First-principles data

Formula	Symmetry	Case	Functional	Surface energy σ [J/m2]
Ta2O5	C2/m	(311) surface	r2SCAN meta-GGA	0.82
LiPt2Al	Fm-3m	(210) facet	r2SCAN+rVV10	1.93